{"formula": "GeSiCSn", "sg": "P3m1", "case": "(11-20) facet, 3.7 Å film", "xc": "PBE+D3(BJ)", "remark": "doubtful: it includes the strain energy of another functional's geometry", "surface energy [J/m^2]": 1.02}